When the (13-44) surface of (CO2)3(Cl2) (space group R-3c) is calculated with r2SCAN, the surface energy σ is 0.01 J m-2.
When IrV2O5 (space group Pm) is calculated with r2SCAN+U (remark: the magnetic order is undecided), the maximum local magnetic moment is 0.88 Bohr magnetons, the J_s is 0.30 T, the absolute value of the spin polarization at E_F is 6 % and the FM stabilisation energy against the most favourable competing order is 0.0 meV per magnetic atom.
When AlTi2N3 (space group Cmcm) is calculated with r2SCAN, the net magnetic moment μ is 0.00 μ_B/atom.
We ran r2SCAN on ScHf3N4 (space group Pm-3m, cubic) and found that its net magnetic moment μ is 0.00 μ_B/atom.
We ran r2SCAN on the ε-FeSi(2 1 0) surface and found that its surface energy σ is 2.30 J m-2.
When Cu3Ge2Sb5 (space group P1, triclinic) is calculated with r2SCAN+rVV10, the enthalpy of formation is 0.05 eV atom⁻¹.
When Mn2Pt (space group I41/amd, tetragonal) is calculated with r2SCAN, the enthalpy of formation is -0.55 eV atom⁻¹.
We ran r2SCAN on MgSi5 (space group Pbcm) and found that its density ρ is 2.21 g/cm^3, its decomposition energy ΔE_d (compound minus competing phases) is 90 meV atom⁻¹, its cohesive energy of the solid is 4.14 eV atom⁻¹ and its N(E_F) is 0.05 per eV per atom.
When TiCrGe (space group P4/nmm, tetragonal) is calculated with r2SCAN, the maximum local magnetic moment is 2.84 Bohr magnetons, the J_s is 0.00 T, the absolute value of the spin polarization at E_F is 0.00 % and the FM stabilisation energy against the most favourable competing order is -459 meV per magnetic atom.
When the CuRhS2(01-11) surface (space group P3m1, trigonal) is calculated with r2SCAN, the surface energy σ is 0.56 J m-2.
When Cu4Ti3O8 (space group R-3m, rhombohedral) is calculated with r2SCAN, the enthalpy of formation is -2.10 eV atom⁻¹.
We ran r2SCAN on PaFe2 (space group P63/mmc) and found that its volume is 15.8 A^3/atom.
When Cs2ZnSi (space group Cmcm, orthorhombic) is calculated with r2SCAN, the density ρ is 3.92 g/cm^3, the decomposition energy ΔE_d (compound minus competing phases) is 15 meV atom⁻¹ and the cohesive energy of the solid is 1.96 eV atom⁻¹.
When the tetragonal MgF2(1 0 1) surface is calculated with r2SCAN, the surface energy σ is 0.90 J m-2.
When CsVF3 (space group R-3m, rhombohedral) is calculated with r2SCAN+U, the density ρ is 4.85 g/cm^3 and the decomposition energy ΔE_d (compound minus competing phases) is -18 meV atom⁻¹.
When CoSc2VN4 (space group Cmcm, orthorhombic) is calculated with r2SCAN, the enthalpy of formation is -1.11 eV atom⁻¹.
When Bi2Mg10Te7 (space group C2, monoclinic) (light: 520, lifetime: 1, gap: HSE06, bands: semilocal) is calculated with HSE06, with r2SCAN's spin-orbit correction, the computed absorber band gap in the cell is 1.91 eV.
We ran r2SCAN on NbWCo2 (space group C2/m, monoclinic) and found that its enthalpy of formation is -0.01 eV atom⁻¹.
We ran r2SCAN on BaSrGa2Se5 (space group Pca21, orthorhombic) and found that its volume is 28.2 A^3/atom.
When Ti7V6N13 (space group R-3, rhombohedral) is calculated with r2SCAN, the bulk modulus B_0 is 277 GPa.
We ran r2SCAN+U on BaPbCr2O5 (space group P-1, triclinic) and found that its density ρ is 6.48 g/cm^3 and its decomposition energy ΔE_d (compound minus competing phases) is 67 meV atom⁻¹.
When Ca2CrH6 (space group Fm-3m, cubic) is calculated with r2SCAN, the net magnetic moment μ is 0.22 μ_B/atom.
When Ni5Pd3 (space group P4/mmm, tetragonal) is calculated with r2SCAN, the density ρ is 10.36 g/cm^3, the decomposition energy ΔE_d (compound minus competing phases) is 48 meV atom⁻¹, the cohesive energy of the solid is 4.41 eV atom⁻¹ and the N(E_F) is 1.10 per eV per atom.
When Rh2OS2 (space group Ibca, orthorhombic) is calculated with r2SCAN+rVV10, the density ρ is 6.52 g/cm^3, the decomposition energy ΔE_d (compound minus competing phases) is 243 meV atom⁻¹ and the cohesive energy of the solid is 4.65 eV atom⁻¹.
We ran r2SCAN on ZnMnO2 (space group I-42d) and found that its volume is 12.3 A^3/atom.
We ran HSE06 on Co2GeS4 (space group I-4, tetragonal) and found that its computed band gap is 1.99 eV.
We ran G0W0 from HSE06 with spin-orbit coupling on NaIn4PbSb3 (space group P-43m, cubic) (start: HSE06) and found that its classification margin from one-shot GW is 0.87 eV, its E_inv (G0W0, negative for inverted bands) is -0.87 eV and its lasting inversion energy from one-shot GW is -0.87 eV.
We ran r2SCAN on Th5FePd14 (space group C2/m, monoclinic) (remark: the magnetic order is undecided) and found that its net magnetic moment μ is 0.07 μ_B/atom.
We ran HSEsol on GeSe2S (space group Pna21, orthorhombic) and found that its volume is 26.0 A^3/atom.
When BaLaNbO5 (space group P63/mmc, hexagonal) is calculated with r2SCAN, the density ρ is 5.47 g/cm^3, the decomposition energy ΔE_d (compound minus competing phases) is 291 meV atom⁻¹ and the cohesive energy of the solid is 6.41 eV atom⁻¹.
We ran r2SCAN on the (11-20) surface of Li2In3Bi3 (space group R3m) and found that its surface energy σ is 0.37 J m-2.
We ran r2SCAN on NaSrNi2Ti8N12 (space group C2/m, monoclinic) and found that its modulus of rigidity is 84 GPa and its E-modulus is 222 GPa.